Zn$_{2}$MgTe$_{3}$ (P2$_{1}$, #4), Au atom occupying a Zn lattice site (site 1 of 2), 1/8 substitution; PBEsol; substitutional energy 1.4 eV
NbWMo₂Te₈ (Pm), As dopant on a Te site (site 7 of 8), 1/32 substitution; HSE06+D3(BJ) (remark: doubtful: it includes the strain energy of another functional's geometry); substitutional energy 0.7 eV
B8 MgTe, Ca atom occupying a Mg lattice site, 1/24 substitution; SCAN+rVV10 (remark: doubtful: it includes the strain energy of another functional's geometry); substitutional energy -1.5 eV
Pb$_{2}$Ti$_{6}$O (P$\bar{3}$m1, #164), In atom occupying a Pb lattice site, 1/6 substitution; LDA (remark: doubtful: it includes the strain energy of another functional's geometry); substitutional energy -0.1 eV